{"compound": "free-standing (112) slab of tetragonal (P42/nmc) Hf0.5Zr0.5O2 with 7 cation layers", "system": "indexed on a 3.6 × 3.6 × 5.2 Å cell, Hf and Zr in alternate planes, bare", "method": "r2SCAN+rVV10", "remark": "not checked against measurements; the film left that phase as it relaxed, and what it became depends on the search", "slab energy in excess of the bulk crystal divided by the total area of both surfaces [J/m^2]": 1.902, "E_rel (reference: bulk monoclinic P21/c) [meV per cation]": 716.9, "unsigned vacuum potential jump ΔV_vac between opposite faces [eV]": 0.01}
{"compound": "freestanding (100)-oriented ZrO2 thin film 6 cation layers thick, cut from the ferroelectric orthorhombic Pca2_1 phase", "system": "polar axis c, in-plane lattice relaxed, with areas as cut, bare", "method": "r2SCAN+rVV10", "remark": "not checked against measurements; the film left that phase as it relaxed, and what it became depends on the search", "slab energy in excess of the bulk crystal divided by the total area of both surfaces [J/m^2]": 1.365, "E_rel (reference: bulk monoclinic P21/c) [meV per cation]": 400.2, "unsigned vacuum potential jump ΔV_vac between opposite faces [eV]": 0.00}